At the GGA-PBE level, rhombohedral Na<sub>4</sub>Bi<sub>3</sub>SbSe<sub>8</sub> (space group R-3m, No. 166) shows an enthalpy of mixing ΔH<sub>mix</sub> from the Fd-3m end members NaBiSe<sub>2</sub> and NaSbSe<sub>2</sub> of 0.837 meV atom⁻¹ and a hole effective mass (harmonic mean over directions) of 1.529 mₑ.